formula & system & method & remark & shortest S_ads–Ru_surf bond distance [Å] \\
\hline
thiophene adsorbed on bare Ru(0001) & molecular adsorbate, areal density 0.99 nm⁻² & rev-vdW-DF2 & at best metastable, as a reacted form is lower in r2SCAN+rVV10 & 2.36 \\